{"formula": "trigonal Ni2GaAl2", "sg": "P-3m1", "case": "wavelength: 633, thickness: 10", "xc": "PBE, for the best-conducting or the mean polarisation", "ħω_p of the lowest plasmon (most conductive polarisation or polarisation average) [eV]": 16.24}
{"formula": "trigonal ThBeAlC2", "sg": "P3m1", "case": "wavelength: 633, thickness: 10", "xc": "r²SCAN, for the best-conducting or the mean polarisation", "ħω_p of the lowest plasmon (most conductive polarisation or polarisation average) [eV]": 16.56, "photon energy at which the interband ε2 reaches 1 for the best-conducting or the mean polarization [eV]": 0.78}
{"formula": "orthorhombic Li5Sb4", "sg": "Immm", "xc": "r²SCAN+rVV10, for the best-conducting or the mean polarisation", "ħω_p of the lowest plasmon (most conductive polarisation or polarisation average) [eV]": 14.29}
{"formula": "PtGe", "sg": "P63/mmc", "xc": "r²SCAN, for the best-conducting or the mean polarisation", "remark": "above a zero of ε1 at 3.71 eV that is too damped to count", "ħω_p of the lowest plasmon (most conductive polarisation or polarisation average) [eV]": 17.76}
{"formula": "LuCd2Sn", "sg": "P4/mmm", "xc": "r²SCAN+rVV10, for the best-conducting or the mean polarisation", "remark": "above a zero of ε1 at 1.14 eV that is too damped to count", "ħω_p of the lowest plasmon (most conductive polarisation or polarisation average) [eV]": 12.65}
{"formula": "rhombohedral Zr2CBi2", "sg": "R-3m", "xc": "r²SCAN+rVV10, for the best-conducting or the mean polarisation", "ħω_p of the lowest plasmon (most conductive polarisation or polarisation average) [eV]": 16.11}
{"formula": "rhombohedral Li2ZnGa2", "sg": "R-3m", "xc": "r²SCAN, for the best-conducting or the mean polarisation", "ħω_p of the lowest plasmon (most conductive polarisation or polarisation average) [eV]": 13.16}
{"formula": "trigonal Sc2Pt3In", "sg": "P-3m1", "xc": "r²SCAN, for the best-conducting or the mean polarisation", "remark": "above a zero of ε1 at 2.56 eV that is too damped to count", "ħω_p of the lowest plasmon (most conductive polarisation or polarisation average) [eV]": 12.70}
{"formula": "cubic LuIn3", "sg": "Pm-3m", "xc": "r²SCAN, for the best-conducting or the mean polarisation", "ħω_p of the lowest plasmon (most conductive polarisation or polarisation average) [eV]": 12.35}
{"formula": "orthorhombic MgNiAl2", "sg": "Cmcm", "xc": "r²SCAN, for the best-conducting or the mean polarisation", "ħω_p of the lowest plasmon (most conductive polarisation or polarisation average) [eV]": 16.28}
{"formula": "Ti2NbAu", "sg": "P42/mmc", "case": "wavelength: 633, thickness: 10", "xc": "r²SCAN, for the best-conducting or the mean polarisation", "ħω_p of the lowest plasmon (most conductive polarisation or polarisation average) [eV]": 15.09}
{"formula": "hexagonal scandium monotelluride", "sg": "P63/mmc", "case": "wavelength: 800, thickness: 10", "xc": "r²SCAN, for the best-conducting or the mean polarisation", "ħω_p of the lowest plasmon (most conductive polarisation or polarisation average) [eV]": 2.06}
{"formula": "tetragonal LiTiPt2", "sg": "I4/mmm", "xc": "r²SCAN, for the best-conducting or the mean polarisation", "remark": "above a zero of ε1 at 1.82 eV that is too damped to count", "ħω_p of the lowest plasmon (most conductive polarisation or polarisation average) [eV]": 10.44}
{"formula": "CaTl2Pb", "sg": "P4/mmm", "xc": "r²SCAN, for the best-conducting or the mean polarisation", "ħω_p of the lowest plasmon (most conductive polarisation or polarisation average) [eV]": 11.03}
{"formula": "tetragonal NbCr2Al", "sg": "P42/mmc", "case": "wavelength: 633, thickness: 10", "xc": "PBEsol, for the best-conducting or the mean polarisation", "ħω_p of the lowest plasmon (most conductive polarisation or polarisation average) [eV]": 20.13}
{"formula": "trigonal LiPbSb2", "sg": "P-3m1", "xc": "r²SCAN, for the best-conducting or the mean polarisation", "ħω_p of the lowest plasmon (most conductive polarisation or polarisation average) [eV]": 4.87}